Lu2YAlO6 in R-3 / SevenNet-0 (machine-learned potential) / lowest optical phonon at the zone centre (negative if imaginary) 114.8 cm⁻¹
Ga2AsTe in P63/mmc / PBEsol / lowest optical phonon at the zone centre (negative if imaginary) 44.49 cm⁻¹
Cr2Ga2Se5 in P-3m1 / r²SCAN+rVV10 / lowest optical phonon at the zone centre (negative if imaginary) 30.23 cm⁻¹
ScPd5As in P4/mmm / PBEsol / lowest optical phonon at the zone centre (negative if imaginary) 101.7 cm⁻¹
CuPbF6 in P-31c / SevenNet-0 (machine-learned potential) / lowest optical phonon at the zone centre (negative if imaginary) 52.74 cm⁻¹
Kr in P6_3/mmc, +1% strain applied along the [1-100] axis / LDA / lowest optical phonon at the zone centre (negative if imaginary) 29.91 cm⁻¹
CsGaSe2 in C2/c / PBEsol / lowest optical phonon at the zone centre (negative if imaginary) 26.52 cm⁻¹ / mean electronic relative permittivity 4.580 / long-wavelength refractive index (mean over directions) 2.140
Ru6Rh4CuNi in P3m1 / PET-OMat-S (machine-learned potential) / lowest optical phonon at the zone centre (negative if imaginary) 30.72 cm⁻¹
Au3Sc3S3Te2Se in Cm / PET-OMAD-S (machine-learned potential) / lowest optical phonon at the zone centre (negative if imaginary) 45.85 cm⁻¹
MgLu2HfO6 in R3 / SevenNet-l3i5 (machine-learned potential) / lowest optical phonon at the zone centre (negative if imaginary) 111.1 cm⁻¹
BaSBr in C2/m / PET-MAD-S 1.6 (machine-learned potential) / lowest optical phonon at the zone centre (negative if imaginary) 25.25 cm⁻¹
NaTl2TaSe4 in I-42m / PET-OMat-S (machine-learned potential) / lowest optical phonon at the zone centre (negative if imaginary) 18.42 cm⁻¹